Simulation summary

| Formula | Space group | System | Method | Remark | Result |
|---|---|---|---|---|---|
| F_O defect in a-In-Ga-Zn-O with a cation ratio of In:Ga:Zn = 1:2:1 | - | O site, pre-defect bonds 1.84/1.87 Å to Ga and 2.33 Å to Zn, E$_F$ = E$_C$, vs. ½F$_2$ and ½O$_2$ | HSE06 | a learned potential made the glass; not checked against measurements; one site in one model; includes a lasting rearrangement of the glass | ΔE$_f$ (charge -1) 0.27 eV |
| non-crystalline Ga-Zn oxide of metal composition Ga:Zn = 1:1 | - | O atom (bonded to 1 Ga and 2 Zn at 1.81 to 1.99 Å), defect-free quenched configuration #2 | HSE06 on r2SCAN geometries | such values missed their lab check; a learned potential made the glass | ¹⁷O quadrupolar coupling constant C_Q 5.03 MHz |
| gaseous AlCl(OH)2 | - | name: chlorodihydroxoaluminium | ωB97M-V//ωB97X-D3(BJ) | - | energy change of the cation on relaxation from the neutral geometry -0.83 eV |
| the gas-phase dissociative electron attachment e⁻ + ZnMe(nPr) → ZnMe + nPr⁻ | - | - | ωB97M-V//ωB97X-D3(BJ) | not checked against measurements | thermodynamic threshold (T = 0 K) 2.99 eV |
| capture of a free electron by vapor-phase HfCl(OH)$_3$ with dissociation to HfCl(OH)$_2$⁻ + OH | - | - | r2SCAN-D4//ωB97X-D3(BJ) | not checked against measurements | thermodynamic threshold (T = 0 K) 4.94 eV |
| non-crystalline Ga-Zn oxide of metal composition Ga:Zn = 1:2 | - | Zn atom (bonded to 4 O; 2.45 Å from the defect) at an O vacancy holding one H (charge +1; as H on metal; the missing O was bonded to 2 Ga and 2 Zn; nearest metals Ga at 1.7 Å, Zn at 2.5 Å, Zn at 2.7 Å, Zn at 3.4 Å and Ga at 3.6 Å) | r2SCAN | such values missed their lab check; a learned potential made the glass; includes a lasting rearrangement of the glass | ⁶⁷Zn quadrupolar coupling constant C_Q 23.3 MHz; η (EFG) 0.79 |
| reaction Ni(tmeda)* → Ni(CH3N(CH3)CH2CHN(CH3)CH3)* + H* on Al/Ni-terminated NiAl(110) | - | tmeda: tetramethylethylenediamine | optB88-vdW//rev-vdW-DF2 | this method puts whole depositions too far uphill | ΔE$_{rxn}$ (species adsorbed separately) 0.41 eV |
| ZrO2 | Pca21 | As on Zr's site | DD-RSH-CAM | this method missed its lab check | (+/-) CTL above the VBM 3.24 eV; (+/-) CTL below the CBM 3.23 eV |
| one N atom replacing one O atom in a-InGaZnO$_4$ | - | O site, d(Ga–O) = 1.84, 1.88 Å and d(Zn–O) = 2.03 Å in the defect-free cell | DD-PBE0 | a learned potential made the glass; not checked against measurements, and a related check on crystals missed; one site in one model | (+/-) CTL below the CBM 1.30 eV; (+/-) CTL above the VBM 2.21 eV |
| cyclo[C(CH$_2$CH$_3$)(SiI$_2$)CHCHCHCH](ads) → cyclo[C(CH$_2$CH$_3$)(SiI)CHCHCHCH](ads) + I(ads) on the Ni-terminated (100) surface of δ-Ni$_2$Si, indexed with b < a < c | - | - | rev-vdW-DF2 | not checked against measurements | ΔE$_{rxn}$ (species adsorbed separately) -0.63 eV |
| Mo substituting for Ti at the (011) twin boundary in C54 TiSi2 | - | 0.88 solute atoms per nm², with a the shortest axis and c the longest | LAK + Landauer transport | the same calculation in r2SCAN missed its lab check on pure metals' clean boundaries; the solute hardly binds there; the solute's site lies off the boundary plane; may not be converged | solute contribution to the specific grain boundary resistance 0.157 fΩ m²; specific resistance 0.971 fΩ m²; average electron reflection coefficient 37.4 %; area-normalised Landauer conductance, G/A 0.3853 ×10¹⁵ S/m² |
| gas-phase reaction Cu(acac) + H2O → Cu(OH) + Hacac | - | acac: acetylacetonato | CCSD(T)//PBE0-D3(BJ) | not checked against measurements; a large T1 diagnostic | enthalpy of reaction at 298 K 130.8 kJ mol⁻¹ |